DFT results

When a surface Co atom (bonded to 9 Co, and to C and Mo of the adsorbate; level with the adsorbate-free surface's top heavy atom) beside intact adsorbed Mo(CO)6 on adsorbate-free Co (0001) facet (coverage 1.19 per nm²) is calculated with r2SCAN ΔSCF on r2SCAN+rVV10 geometries (remark: its lab check passed, but had no case like this; its calibration, in a metal, may not carry over; at best metastable, as a reacted form is lower; about the mean of a spin-split line), the Co 2p3/2 core-level binding energy relative to EF (calibrated against one experimental peak) is 778.41 eV.
We ran ωB97M-V//ωB97X-D3(BJ) on SiH2BrI⁻(g) → SiH2I(g) + Br⁻(g) (remark: not checked against measurements) and found that its ΔE_diss(0 K) is 1.53 eV.